According to r²SCAN, an O atom (bonded to 2 In and 1 Ga; 2.90 Å from the defect) at interstitial H (charge +1; as a hydroxyl; nearest metals Ga at 2.4 Å, In at 2.6 Å, In at 2.7 Å, In at 2.9 Å and In at 3.1 Å) in amorphous indium gallium oxide with an atomic In:Ga ratio of 3:1 (remark: such values missed their lab check; a learned potential made the glass) has a nuclear quadrupole coupling constant C_Q of ¹⁷O of 4.79 MHz and a quadrupolar asymmetry parameter η$_{Q}$ of 0.36.

According to LAK on r2SCAN geometries, an O atom (bonded to 3 Zn; 3.95 Å from the defect) at interstitial H (charge +1; as a hydroxyl; nearest metals Zn at 2.2 Å, Zn at 2.3 Å, Zn at 2.5 Å, Zn at 2.7 Å and Zn at 2.7 Å) in amorphous In-Zn oxide (In:Zn = 1:3) (remark: such values missed their lab check; a learned potential made the glass) has a nuclear quadrupole coupling constant C_Q of ¹⁷O of 3.11 MHz.

According to LAK on r2SCAN geometries, an O atom (bonded to 3 In and 1 Zn; 2.75 Å from the defect) at interstitial H (charge -1; as a hydroxyl; nearest metals In at 2.4 Å, In at 2.7 Å, In at 2.7 Å, In at 2.8 Å and Zn at 2.8 Å) in amorphous In-Zn oxide (In:Zn = 2:1) (remark: such values missed their lab check; a learned potential made the glass; the structure isn't a minimum in HSE06; it may ionize in a larger cell; metals trap two of the electrons, and in HSE06 such forms are almost never as stable as charge +1) has a nuclear quadrupole coupling constant C_Q of ¹⁷O of 1.80 MHz.

At the HSE06 on r2SCAN geometries level, an O atom (neighbours Ga at 1.86 Å (which has 5 O), Ga at 1.87 Å (4 O), Zn at 1.92 Å (4 O); 3.73 Å from the defect) at interstitial H (charge -1; as H on metal; nearest metals Zn at 1.6 Å, Ga at 1.9 Å, Ga at 3.0 Å, Ga at 3.1 Å and Ga at 3.2 Å) in amorphous In-Ga-Zn oxide (In:Ga:Zn = 1:2:1) (remark: such values missed their lab check; a learned potential made the glass; usually not the lowest form at this charge; the sign means little, as η is near 1) shows a nuclear quadrupole coupling constant C_Q of ¹⁷O of 4.59 MHz and a quadrupolar asymmetry parameter η$_{Q}$ of 0.87.

At the LAK on r2SCAN geometries level, an O atom (bonded to 2 In and 1 Ga; 3.05 Å from the defect) at an O vacancy (charge 0; the missing O was bonded to 2 In and 1 Ga; nearest metals In at 1.7 Å, Ga at 1.9 Å, In at 2.4 Å, In at 3.4 Å and In at 3.4 Å) in amorphous indium gallium oxide with an atomic In:Ga ratio of 2:1 (remark: such values missed their lab check; a learned potential made the glass; it may ionize in a larger cell) shows a nuclear quadrupole coupling constant C_Q of ¹⁷O of 3.50 MHz.

At the HSE06 on r2SCAN geometries level, an O atom (bonded to 1 In and 3 Zn; 2.81 Å from the defect) at an O vacancy holding one H (charge +1; as H on metal; the missing O was bonded to 4 Zn; nearest metals Zn at 1.8 Å, Zn at 1.8 Å, Zn at 2.0 Å, Zn at 2.4 Å and Zn at 3.1 Å) in amorphous indium zinc oxide with an atomic In:Zn ratio of 1:2 (remark: such values missed their lab check; a learned potential made the glass) shows a nuclear quadrupole coupling constant C_Q of ¹⁷O of 2.88 MHz.

At the r²SCAN level, an O atom (bonded to 2 Ga and 1 Zn at 1.85 to 1.96 Å) in a-InGaZnO$_{4}$ obtained at a quenching rate of 3 K ps⁻¹ (no defects, quench #6) (remark: such values missed their lab check; a learned potential made the glass) shows a nuclear quadrupole coupling constant C_Q of ¹⁷O of 4.82 MHz and a quadrupolar asymmetry parameter η$_{Q}$ of 0.77.

According to HSE06 on r2SCAN geometries, an O atom (bonded to 2 In and 1 Ga; 3.72 Å from the defect) at an O vacancy holding one H (charge -1; as H on metal; the missing O was bonded to 2 In and 1 Ga; nearest metals Ga at 1.6 Å, In at 2.4 Å, In at 2.5 Å, Ga at 3.2 Å and Ga at 3.4 Å) in amorphous In-Ga oxide (In:Ga = 1:2) (remark: such values missed their lab check; a learned potential made the glass; metals trap two of the electrons, and in HSE06 such forms are almost never as stable as charge +1; includes a lasting rearrangement of the glass) has a nuclear quadrupole coupling constant C_Q of ¹⁷O of 5.37 MHz.

At the r²SCAN level, an O atom (bonded to 2 Ga and 1 Zn; to 2 Ga and 2 Zn without the defect; 2.94 Å from the defect) at an O vacancy (charge +2; the missing O was bonded to 3 Ga; nearest metals Ga at 2.5 Å, Ga at 3.3 Å, Zn at 3.3 Å, Zn at 3.4 Å and Ga at 3.5 Å) in amorphous gallium zinc oxide with an atomic Ga:Zn ratio of 2:1 (remark: such values missed their lab check; a learned potential made the glass; includes a lasting rearrangement of the glass) shows a nuclear quadrupole coupling constant C_Q of ¹⁷O of 4.12 MHz and a quadrupolar asymmetry parameter η$_{Q}$ of 0.70.

According to LAK on r2SCAN geometries, an O atom (bonded to 3 Ga; 2.65 Å from the defect) at interstitial H (charge -1; as H on metal; nearest metals Ga at 1.5 Å, Ga at 3.0 Å, Ga at 3.0 Å, Ga at 3.2 Å and Ga at 3.3 Å) in amorphous indium gallium oxide with an atomic In:Ga ratio of 1:5 (remark: such values missed their lab check; a learned potential made the glass; usually not the lowest form at this charge) has a nuclear quadrupole coupling constant C_Q of ¹⁷O of 5.38 MHz.

At the r²SCAN level, an O atom (bonded to 1 Ga and 2 Zn; 2.79 Å from the defect) at an O vacancy holding two H (charge 0; as two H on metals; the missing O was bonded to 1 Ga and 3 Zn; nearest metals Ga at 1.8 Å, Zn at 2.1 Å, Zn at 2.2 Å, Zn at 3.1 Å and Zn at 3.2 Å) in amorphous gallium zinc oxide with an atomic Ga:Zn ratio of 1:2 (remark: such values missed their lab check; a learned potential made the glass; includes a lasting rearrangement of the glass) shows a nuclear quadrupole coupling constant C_Q of ¹⁷O of 5.63 MHz and a quadrupolar asymmetry parameter η$_{Q}$ of 0.40.

According to r²SCAN, an O atom (bonded to 1 In, 1 Ga and 1 Zn; 2.55 Å from the defect) at interstitial H (charge -1; as H on metal; nearest metals Zn at 1.8 Å, Ga at 1.8 Å, Zn at 2.2 Å, Zn at 2.5 Å and Zn at 2.7 Å) in amorphous In-Ga-Zn-O (In:Ga:Zn = 1:1:4) (remark: such values missed their lab check; a learned potential made the glass; usually not the lowest form at this charge) has a nuclear quadrupole coupling constant C_Q of ¹⁷O of 5.04 MHz and a quadrupolar asymmetry parameter η$_{Q}$ of 0.88.